DFT results

We ran hybrid DFT (HSE06) on orthorhombic Cu$_2$SiTe$_2$Se in Cmc2$_1$, orthorhombic and found that its complexity factor of the holes in HSE06 is 1.5, its hole mass in HSE06, in the lightest direction is 0.57 mₑ, its hole mass in HSE06, in the heaviest direction is 1.11 mₑ, its least vertical distance from the holes' band to the next, near its edge, in HSE06 is 0.05 eV, its assured complexity factor of the holes in HSE06 is 1.2 and its assured density-of-states mass of the holes in HSE06 is 0.81 mₑ.
We ran hybrid DFT (HSE06) on Mg3Zn2Te5 in I-4m2 and found that its complexity factor of the holes in HSE06 is 1.0, its hole mass in HSE06, in the lightest direction is 0.75 mₑ, its hole mass in HSE06, in the heaviest direction is 1.36 mₑ, its least vertical distance from the holes' band to the next, near its edge, in HSE06 is 0.03 eV, its assured complexity factor of the holes in HSE06 is 1.0 and its assured density-of-states mass of the holes in HSE06 is 0.90 mₑ.